Calculated properties

K₂PtNp₃O₁₂ [R-3m] by r2SCAN → mean electron effective mass 2.20 m_e
TlMgAlCl₆ [P312] by r²SCAN+rVV10 → mean electron effective mass 1.30 m_e
Cs₃LiCr₂Br₉ [P-3m1] by r²SCAN+U+rVV10 → mean electron effective mass 0.53 m_e
K₂SrHfTe₄ [P2/m] by r²SCAN+rVV10 → mean electron effective mass 0.51 m_e
beta-Ni(OH)₂ by r²SCAN+U+rVV10 → mean electron effective mass 0.42 m_e
KCuBr₂ [Cmcm] by r²SCAN+rVV10 → mean electron effective mass 0.33 m_e
C₇H₈BiBr₃Te [P2₁/c] by r²SCAN+rVV10 → mean electron effective mass 1.60 m_e
LuSeI [Pmmn] by r²SCAN+rVV10 → mean electron effective mass 0.65 m_e
Mn(PO₄)F [P-1] by r²SCAN+U → mean electron effective mass 1.80 m_e
Hg(HF)₂(AsF₆)₂ [P-1] by r²SCAN+rVV10 → mean electron effective mass 1.20 m_e
Tl₂CeNdS₄ [P2/m] by r²SCAN+rVV10 → mean electron effective mass 4.40 m_e
cotunnite-type CaH₂ by r2SCAN → mean electron effective mass 0.78 m_e
BaGaON [Pca2₁] by r2SCAN → mean electron effective mass 1.60 m_e
Fr₂HoAgF₆ [Fm-3m] by r2SCAN → mean electron effective mass 0.46 m_e
KAgHgBr6 [P1] by r²SCAN+rVV10 → mean electron effective mass 1.70 m_e
RbK₃Mo₂O₈ [P-3m1] by r2SCAN → mean electron effective mass 4.10 m_e